PET-OMat-S (machine-learned potential) run on Ti-Nb-Ru compound TiNb2Ru3 (No. 123), (101) facet, 11.6 Å film finished: surface energy per unit area = 2.4 J m⁻²
HSE06 run on Co-Ni-Al compound Co2NiAl3 (No. 156), (11-20) facet, 4.0 Å film (remark: doubtful: it includes the strain energy of another functional's geometry) finished: surface energy per unit area = 1.5 J m⁻²
r2SCAN+D3(BJ) run on AsBi3S3 (No. 11), (010) facet, 6.2 Å film finished: surface energy per unit area = 0.7 J m⁻²
HSE03 run on AsBe2PSr (No. 107), (100) facet, 3.7 Å film (remark: doubtful: it includes the strain energy of another functional's geometry) finished: surface energy per unit area = 0.6 J m⁻²
vdW-DF2 run on MnO2 (Fd-3m), (001) surface, 4.0 Å film (remark: not the ground state; doubtful: it includes the strain energy of another functional's geometry) finished: surface energy per unit area = 1.0 J m⁻²
r2SCAN+D3(BJ) run on NaO4S (No. 2), (001) facet, 17.3 Å film finished: surface energy per unit area = 0.4 J m⁻²
PBEsol run on Zr-Au-Ag compound Zr2AuAg (No. 99), (110) facet, 7.4 Å film finished: surface energy per unit area = 1.7 J m⁻²
r2SCAN+D3(BJ)-ATM run on Mg-Y-Au compound MgY2Au (No. 123), (110) facet, 7.8 Å film finished: surface energy per unit area = 1.2 J m⁻²
MS-B86bl run on lithium calcium silver phosphide (Li2CaAg2P2) (No. 166), (10-11) facet, 10.9 Å film (remark: doubtful: it includes the strain energy of another functional's geometry) finished: surface energy per unit area = 0.9 J m⁻²
PET-OMat-S (machine-learned potential) run on Er-Pt compound ErPt (No. 62), (100) facet, 3.5 Å film finished: surface energy per unit area = 1.2 J m⁻²
r2SCAN+SOC run on Ba2SnBi2 (P4/mbm), (100) surface, 8.4 Å film (remark: doubtful: it includes the strain energy of another functional's geometry) finished: surface energy per unit area = 0.4 J m⁻²
optB88-vdW run on Ni-Cu-Al compound Ni2CuAl (No. 119), (100) facet, 5.3 Å film (remark: doubtful: it includes the strain energy of another functional's geometry) finished: surface energy per unit area = 2.2 J m⁻²
vdW-DF-C09 run on Ir-Ni-Sn compound IrNiSn4 (No. 123), (101) facet, 3.6 Å film (remark: doubtful: it includes the strain energy of another functional's geometry) finished: surface energy per unit area = 1.1 J m⁻²
r2SCAN+rVV10 run on scandium carbide (Sc3C) (No. 166), (11-20) facet, 6.5 Å film (remark: doubtful: it includes the strain energy of another functional's geometry) finished: surface energy per unit area = 1.7 J m⁻²
vdW-DF run on AuAg8 (I4/mmm), (100) surface, 8.6 Å film (remark: doubtful: it includes the strain energy of another functional's geometry) finished: surface energy per unit area = 1.0 J m⁻²
PBEsol run on Ir3CuAl4 (P4/mmm), (110) surface, 10.5 Å film finished: surface energy per unit area = 1.9 J m⁻²
PBEsol run on Mn-Co-Zn compound Mn2CoZn (No. 216), (110) facet, 6.0 Å film (remark: doubtful) finished: surface energy per unit area = 2.5 J m⁻²
HSE06 run on La-Zn compound LaZn4 (No. 63), (110) facet, 21.3 Å film (remark: doubtful: it includes the strain energy of another functional's geometry) finished: surface energy per unit area = 1.0 J m⁻²
PBEsol run on Co-Pt-Ni compound Co2PtNi (No. 139), (100) facet, 7.2 Å film finished: surface energy per unit area = 2.7 J m⁻²
r2SCAN run on Al3AsB2P4 (No. 8), (010) facet, 7.1 Å film (remark: doubtful: the cell isn't fully relaxed) finished: surface energy per unit area = 0.9 J m⁻²
MACE-MPA-0 (machine-learned potential) run on titanium molybdenum carbide (Ti3MoC4) (No. 166), (11-20) facet, 4.6 Å film finished: surface energy per unit area = 3.2 J m⁻²
HSEsol run on InMnF3 (Ama2), (100) surface, 6.1 Å film (remark: not the ground state; doubtful: it includes the strain energy of another functional's geometry) finished: surface energy per unit area = 0.2 J m⁻²
r2SCAN run on CaCo2B2N (I4/mmm), (100) surface, 5.1 Å film finished: surface energy per unit area = 2.1 J m⁻²
r2SCAN run on strontium platinum zinc germanide (SrPt2ZnGe) (No. 119), (100) facet, 6.5 Å film finished: surface energy per unit area = 1.0 J m⁻²
r2SCAN+rVV10 run on ScSe2 (C2/m), (001) surface, 15.7 Å film finished: surface energy per unit area = 0.5 J m⁻²
PBEsol run on titanium niobium nitride (Ti2Nb3N5) (No. 12), (010) facet, 4.3 Å film finished: surface energy per unit area = 1.4 J m⁻²
HSE06 run on silver gold vanadium sulfide (Ag2AuVS4) (No. 121), (100) facet, 11.1 Å film (remark: doubtful: it includes the strain energy of another functional's geometry) finished: surface energy per unit area = 0.1 J m⁻²
PBEsol run on Fe-Ni-Al compound Fe4NiAl5 (No. 123), (110) facet, 4.0 Å film finished: surface energy per unit area = 2.0 J m⁻²
PET-OMat-S (machine-learned potential) run on Hf-Au-Zn compound Hf2Au8Zn (No. 71), (010) facet, 9.8 Å film (remark: doubtful: the cells may differ in a second way, such as a distortion that only some of them made, so their differences needn't come from the stated change) finished: surface energy per unit area = 1.1 J m⁻²
r2SCAN run on Ru-Rh-Al compound RuRhAl2 (No. 225), (110) facet, 6.3 Å film finished: surface energy per unit area = 2.4 J m⁻²
HSE06 run on barium calcium tantalum oxide (Ba2CaTaO6) (No. 12), (010) facet, 5.9 Å film (remark: doubtful: it includes the strain energy of another functional's geometry) finished: surface energy per unit area = 1.0 J m⁻²
PBEsol run on lutetium copper arsenide (LuCuAs2) (No. 129), (100) facet, 5.7 Å film finished: surface energy per unit area = 1.4 J m⁻²